Calculated properties

hydroxylated monoclinic HfO2(001), with 7.6 bridging OH per nm², surface O atom (bonded to 2 Hf, and to Sn of the adsorbate; 0.6 Å below the adsorbate-free surface's top heavy atom; one of 2 alike) beside the adsorbed product of the step O-H* + Sn(NMe2)4 → O-Sn(NMe2)3* + HNMe2, coverage 0.95 per nm² / r2SCAN ΔSCF on r2SCAN+rVV10 geometries (remark: its lab check passed, but had no case like this; the product may have lower forms) / O 1s core-level binding energy (CLBE, from the surface's pre-adsorption vacuum level, aligned to one measured peak): 534.92 eV / XPS chemical shift of O 1s from the substrate component: -0.38 eV / initial-state contribution to the substrate-referenced oxygen 1s binding-energy shift: -0.37 eV / final-state (screening) contribution to the O 1s binding energy shift from the substrate line: -0.01 eV
the aqueous cleavage of the Si-C bond of Si(OH)2F-CH2SiH3 (a cluster model of SiC or SiCO) by acid hydrolysis with H3O⁺, 3 further explicit waters, etchant at 1 mol/L, direct path with no adduct / PBE0-D3(BJ)/SMD//B3LYP-D4 (remark: this method missed its lab check; probably too high, as the hydronium must stay beside the bond) / Gibbs free energy of the reactant complex relative to the separated reactants at 25 °C: 25.3 kJ/mol / free energy of TS1 (H transfer) relative to isolated reactants at 25 °C: 162.5 kJ/mol / G(intermediate) − G(separated reactants) with the bond still intact at 25 °C: 156.8 kJ/mol / Gibbs free energy of the product complex relative to the separated reactants at 25 °C: -31.2 kJ/mol
zinc-blende CdTe (F-43m), As on Te's site next to interstitial H, charge 0, C3v symmetry, atom: the defect's H, with 1 As and 1 Cd as neighbours / r2SCAN / largest eigenvalue of the on-site force-constant matrix (all other atoms held fixed): 15.6 eV/Å² / self-force constant along the middle principal axis with the rest of the lattice frozen: 0.66 eV/Å² / on-site force constant along the softest direction (all other atoms fixed): 0.65 eV/Å² / harmonic ZPE(H) − ZPE(D): 52 meV
amorphous InGaZnO_x (In/Ga/Zn molar ratio 10/1/1), O atom (bonded to 3 In and 1 Zn; 3.66 Å from the defect) at interstitial H (charge +1; as a hydroxyl; nearest metals In at 2.6 Å, In at 2.6 Å, Ga at 2.7 Å, In at 3.1 Å and Zn at 3.2 Å) / LAK on r2SCAN geometries (remark: such values missed their lab check; a learned potential made the glass; the sign means little, as η is near 1) / ¹⁷O quadrupole coupling constant (C_Q): -1.74 MHz
SiH$_2$Br$_2$* → SiH$_2$Br* + Br* on the Si-terminated TaSi$_2$(10$\bar{1}$2) surface / RPBE//rev-vdW-DF2 (remark: not checked against measurements) / reaction energy E$_{rxn}$, non-interacting separate adsorbates: -0.66 eV
alpha-alumina, interstitial O, charge +1, spin 1/2, about C1 symmetry, nucleus: O with 4 Al at 1.88 to 1.94 Å, 2.3 Å from the atom with the most spin / r2SCAN on HSE06 geometries (remark: in a test radical the isotropic part was over 25% off the all-electron value) / isotropic ¹⁷O hyperfine constant A$_{iso}$: -8.12 MHz / b(¹⁷O) in A∥ = a + 2b: -7.51 MHz
H interstitial in an amorphous In-Zn mixed oxide (In:Zn = 1:1 by moles of metal), charge state -1, H forms a hydroxyl on an O with two Zn neighbours (2.04, 2.12 Å) and one In (2.36 Å), nearest other O 2.14 Å from H / r2SCAN (remark: a learned potential made the glass; this method's wavenumbers just missed their lab check) / harmonic O-H stretching frequency: 3613 cm⁻¹ / oxygen–hydrogen bond length: 0.974 angstrom / Q$_B$(H): 0.58 e
monoclinic zirconia, Ge substituting for Zr adjacent to an O vacancy, minimum-energy configuration at every charge state / r2SCAN (remark: not checked against measurements) / V$_{rel}$ (q = 0): 3.0 Å^3 / strain derivative of the formation energy in charge state 0 under tensile biaxial strain in the (001) plane: -26 meV/% / slope of defect formation energy vs. axial tensile strain, uniaxial stress in the [100] direction, q = 0: 8 meV/%
hexagonal Ir$_6$Sn$_5$B$_2$ (P$\bar{6}$2m), r2SCAN-optimized geometry / PBEsol + Boltzmann transport with a constant relaxation time (remark: the same calculation in r2SCAN missed its lab check on Hall coefficients for a constant mean free path) / low-field ordinary Hall constant at 295 K for a field applied along the a direction (positive if hole-like): 8.38 ×10⁻¹⁰ m³/C / normal Hall coefficient at 295 K in a weak magnetic field parallel to c (negative for n-type conduction): -0.356 ×10⁻¹⁰ m³/C / orientationally averaged weak-field ordinary Hall coefficient at 295 K: 5.46 ×10⁻¹⁰ m³/C
reaction Ru(acac)2(CO)2(g) + 6 NH3(g) → Ru(s) + 6 HCN(g) + 6 CO(g) + 13 H2(g), acac: acetylacetonate / ωB97M-V with measured sublimation enthalpies (remark: this method missed its lab check) / ΔH$_{rxn}$(298 K): 16.28 eV
clean Mo(110) surface after uptake of 14.3 F atoms/nm², reaction F(g) → F(surface), surface area of 0.84 nm² per cell / rev-vdW-DF2//r2SCAN+rVV10 (remark: r2SCAN+rVV10 missed its lab check) / coverage-averaged reaction energy, 0 → this coverage: -5.13 eV
gaseous Mo(C2H4)(CO)⁺, sextet, cation of: carbonyl(ethylene)molybdenum / B2GP-PLYP-D3(BJ)//ωB97X-D3(BJ) (remark: the doublet is spin-contaminated, so the true gap may differ much; a ground state's spin is unsure) / electronic energy difference, doublet minus sextet: 0.51 eV
bare TiN (100) substrate, surface Ti atom (bonded to 5 N, and to O of the adsorbate; 0.5 Å above the adsorbate-free surface's top heavy atom) beside adsorbed atomic O, areal coverage of 0.86 per square nanometer / r2SCAN on r2SCAN+rVV10 geometries (remark: a bond of the surface opens) / initial-state Bader charge of Ti (no core hole): 1.99 e / Ti Bader charge (core-hole state, incl. hole charge): 1.69 e
Pnma Rh2Si(010) with one adsorbed H atom per cell, cell cross-section parallel to the surface: 80 Å² / r2SCAN / average interfacial Rh-H bond length (added atoms to substrate): 1.87 angstrom
isolated system of one neutral manganese atom and one neutral strontium atom, lowest-energy state found, with respect to the isolated atoms / scalar-relativistic PBE0 (remark: not checked against measurements) / interatomic potential at 0.25 Å: 9799.5 eV / interatomic potential at 0.3 Å: 6497.0 eV / interatomic potential at 0.35 Å: 4345.3 eV / interatomic potential at 0.4 Å: 2986.1 eV / interatomic potential at 0.45 Å: 2136.4 eV / interatomic potential at 0.5 Å: 1571.3 eV
a-InGaZnO$_4$ obtained at a quenching rate of 270 K ps⁻¹, O vacancy holding one H (charge 0; as H on metal; the missing O was bonded to 2 In and 1 Ga; nearest metals Ga at 1.7 Å, In at 2.3 Å, In at 3.3 Å, Ga at 3.5 Å and Zn at 3.7 Å) / HSE06 on r2SCAN geometries (remark: not checked against measurements; a learned potential made the glass; this form is never the stable one in HSE06) / rms EPR linewidth ΔB$_{rms}$ (whole pattern, In, Ga and H hyperfine structure): 767.2 mT / standard deviation of the full EPR spectrum due to In, Ga and H hyperfine splittings excluding the largest-contributing nucleus: 9.3 mT / spin participation ratio (as a fraction of a cell of about 170 atoms): 0.020